Calculated properties

Formula  Symmetry  System  Theory  Remark  Result
amorphous Ga-Zn oxide (Ga:Zn = 2:1)  -  O atom (bonded to 3 Ga; 4.00 Å from the defect) at an O vacancy holding two H (charge 0; as two H on metals; the missing O was bonded to 2 Ga and 1 Zn; nearest metals Ga at 1.7 Å, Zn at 1.8 Å, Ga at 2.1 Å, Ga at 3.0 Å and Ga at 3.3 Å)  r²SCAN  such values missed their lab check; a learned potential made the glass  ¹⁷O quadrupole coupling C_Q (eQV_zz/h) 5.08 MHz; asymmetry η_Q of the quadrupole coupling tensor 0.86
unfunctionalized NiAl(110)  -  ordered monolayer of the thiol C6HF5S (R-SH → RS* + ½ H2, R = pentafluorophenyl), molecules packed at 3.46 per nm², 2 to a cell  r²SCAN+rVV10 on rev-vdW-DF2 geometries  not checked against measurements  energy change per molecule on reaction of the gas with the uncoated surface (negative if energy is released) -1.57 eV; substrate work function before coating 4.88 eV
the sublimation Zn2(C17H32N3)2(Et)2(s) → Zn2(C17H32N3)2(Et)2(g) (C17H32N3 has SMILES CCN(CC)C(=NC1CCCCC1)[N-]C1CCCCC1)  -  molecular crystal, space group P-1  r²SCAN-D4//rev-vdW-DF2  the same calculation in rev-vdW-DF2 missed its lab check on differences between like compounds  magnitude of the static lattice energy (vibrations neglected) 172.7 kJ/mol; ΔH_sub(298 K) 170.3 kJ/mol; D4 vdW part of the vibrationless sublimation energy 129.3 kJ/mol
aluminum nitride  -  complex formed by gallium on the aluminum site and silicon on the aluminum site, charge -1, atom: N with 1 Si at 1.68 Å, 2 Al at 1.88 Å and 1 Ga at 2.18 Å, 1.7 Å from the defect  HSE06 ΔSCF on r²SCAN geometries  such values missed their lab check  N 1s binding energy shift with respect to the pristine bulk -1.00 eV
gas-phase formation of PH2SiF3 and HF from SiF4 and PH3 by protonolysis  -  -  PBE0-D3(BJ)//ωB97X-D3(BJ)  the same calculation in ωB97M-V missed its lab check on activation energies  H(TS) − H(separated reactants) at 298 K on the singlet (S = 0) surface 214.1 kJ/mol
gallium zinc oxide (amorphous, 1 Ga per 1 Zn)  -  O atom (bonded to 1 Ga and 2 Zn at 1.79 to 2.06 Å), defect-free, melt-quenched sample 5  LAK on r²SCAN geometries  such values missed their lab check; a learned potential made the glass  ¹⁷O quadrupole coupling C_Q (eQV_zz/h) -4.31 MHz
fluorinated monoclinic HfO2(001), with 7.6 bridging F per nm²  -  C atom (bonded to 2 H and C, and to Hf of the surface) of intact adsorbed C2H4, coverage 0.95 per nm²  r²SCAN ΔSCF on r²SCAN+rVV10 geometries  not checked against measurements; one of several forms of this termination; the surface is metastable, as it has a lower form  C 1s core-electron binding energy shift (ΔCEBE) relative to C bound to 2 H and C in an isolated C2H4 molecule -0.28 eV; C 1s chemical shift in the initial-state approximation, referenced to carbon bonded to 2 H and one C in the free C2H4 molecule 1.17 eV; final-state contribution to the C 1s core-level shift relative to C bonded to 2 H and C in gas-phase C2H4 -1.45 eV
amorphous Y2O3  -  one Ar atom  transition-state theory on r²SCAN+rVV10  not checked against measurements; a learned potential made the glass; uncertain by an order of magnitude or more; a real film may be far more permeable; in some cells a lower path may be missing, or the gas only turns or shifts at the saddle, or the barrier is only a lower bound for its path, or one of the path's saddles is unconfirmed, so the barrier may be too low, or what the saddle joins is unconfirmed, or the top is approximate, as no saddle converged  log10 P (P in mol m⁻¹ s⁻¹ Pa⁻¹, dilute gas, 25 °C, median of 5 cells) -80.3; log10 P (P in mol m⁻¹ s⁻¹ Pa⁻¹, dilute gas, 200 °C, median of 5 cells) -55.9; log10 P (P in mol m⁻¹ s⁻¹ Pa⁻¹, dilute gas, 400 °C, median of 5 cells) -43.6
aluminium oxide  No. 167  (01-12) cleavage through a layer of interstitial H, corundum-type structure, 2.05 H per nm² or 1 per 2 primitive cells of the plane, neutral cell, cut between atomic planes 1.35 Å apart, with O outermost on both sides  r²SCAN  on a k-mesh that may miss the band edges  theoretical energy gap E_g with the separation across the cleavage plane rigidly increased by 0.25 Å 3.03 eV; theoretical energy gap E_g with the separation across the cleavage plane rigidly increased by 0.4 Å 2.89 eV; theoretical energy gap E_g with the separation across the cleavage plane rigidly increased by 0.45 Å 2.84 eV; theoretical energy gap E_g with the separation across the cleavage plane rigidly increased by 0.65 Å 2.65 eV; theoretical energy gap E_g with the separation across the cleavage plane rigidly increased by 0.9 Å 2.44 eV; theoretical energy gap E_g with the separation across the cleavage plane rigidly increased by 1.4 Å 2.18 eV
Rh(acac)(CO)2 adsorbed on Rh(211) precovered with 7.3 CO per nm²  -  1.78 nm² cell, acac: acetylacetonate  optB88-vdW//rev-vdW-DF2  the same calculation in rev-vdW-DF2 missed its lab check on clean surfaces; an adsorbed state may be short-lived; it binds differently on the clean surface  E_ads − E_ads(clean surface), positive if weaker 1.68 eV
elementary step Ni(CH2CHCH2)2(ads) → Ni(CH2CHCH2)(CH2CCH2)(ads) + H(ads) on SiCl-precovered (8.6 nm⁻²) δ-Ni2Si(100) with Ni termination, indexed in the b < a < c setting  -  slab area 1.05 × 10⁻¹⁴ cm² per cell  harmonic transition-state theory on RPBE//rev-vdW-DF2  the surface itself rearranges; the layer rearranges into a lower form than its reference; an adsorbed state may be short-lived; the layer has a lower arrangement that the search missed; the layer rearranges into a higher form than its reference, and a lower one may exist; the barrier may be too low, as DFT didn't follow the whole path  lg(k_rev/s⁻¹) at 300 °C, site-normalised, unit coverages -24.9
bare Au(111) substrate  -  ordered monolayer of the phosphonic acid C6H2F5O3P (R-PO(OH)2 → RPO3H* + ½ H2, R = pentafluorophenyl), molecules packed at 2.75 per nm², 1 to a cell  rev-vdW-DF2  this kind of calculation missed its lab check; without the herringbone reconstruction  monolayer thickness (top atom of the uncoated surface to top atom of the molecules, excluding H) 8.5 angstrom
antipolar orthorhombic (Pbca) Hf0.5Zr0.5O2 with Eu on 18.8% of the cation sites and compensating vacancies on 4.69% of the O sites  -  stress-free, one quasi-random Hf13Zr13Eu6O61 cell  r²SCAN+rVV10  the antipolar phase is strongly distorted; a more distorted form of the stress-free antipolar phase is lower  average volume per cation 34.59 Å3
interstitial hydrogen close to the interface of o-HfO2(100) with amorphous Al2O3  -  0.2 Å into the amorphous Al2O3 from interface 1, bonded to 1 O at charge +1, bonded to 2 Al at charge -1, Fermi level at the VBM of orthorhombic HfO2, against H2 molecules  HSE  one site in one model; the H stays a proton, with its electrons on the stack's own atoms; not checked against measurements  ΔE_f, charge state 0 2.31 eV
c-boron nitride  -  complex formed by carbon on the nitrogen site and a missing nitrogen atom, charge -1, spin 1/2, about Cs symmetry, nucleus: B with 3 N at 1.53 to 1.64 Å, 2.62 Å from the atom with the most spin, mean of 2 alike  r²SCAN on HSE06 geometries  in a test radical the isotropic part was over 25% off the all-electron value  ¹¹B Fermi contact term A_iso 127 MHz; dipolar hyperfine coupling T of ¹¹B (A∥ = a_iso + 2T) 13.0 MHz
metal-ferroelectric-metal stack of (111)-oriented Pca2_1 Hf0.5Zr0.5O2 and Pt(111) electrodes at zero bias  -  6 cation planes thick, ordered alloy, fcc Pt strained to fit the film, abrupt single-domain model, polarization counted from cubic fluorite, with 1/2 O removed and 1/2 N added for each outermost cation at its top interface, polarized away from the top interface  PBEsol on r²SCAN+rVV10 geometries  not checked against measurements; an electrode reconstructed in the reference capacitor  electron barrier shift ΔΦ_e at the upper interface (nonstoichiometric minus stoichiometric) -0.30 eV